Calculated properties

r2SCAN ΔSCF on r2SCAN+rVV10 geometries gives a surface Ni atom (bonded to 4 Si, and to Cl of the adsorbate; 0.1 Å above the adsorbate-free surface's top heavy atom) beside intact adsorbed SiCl2 on bare, unpassivated NiSi(010) (space group No. 62, Pnma setting, b shortest) (at a coverage of 0.89/nm²) (remark: its lab check passed, but had no case like this; the thin slab distorts; the surface is metastable, as it has a lower form; its calibration, in a metal, may not carry over; at best metastable, as a reacted form is lower) a Ni 2p3/2 BE (vs. E$_{F}$, one-point calibration to experiment) of 852.83 eV.